We ran HSE12 on the N_O defect (site 4 of 4) in orthorhombic B2Ga2O7Sr in Cmcm (dopant: N, 3.57%) and found that its calculated widest gap near the Fermi level is 3.148 eV, its calculated gap between filled and empty levels is 3.148 eV, its net spin moment of the cell is 1 μB and its largest spin moment on one atom is 0.496 μB.
When the Al_Ga defect in tetragonal Ca2GaInN2 in P4mm (substituted fraction x = 1/4) is calculated with DFT (r2SCAN), the density of states within about 0.4 eV of the Fermi level is 0.108 states/eV per atom.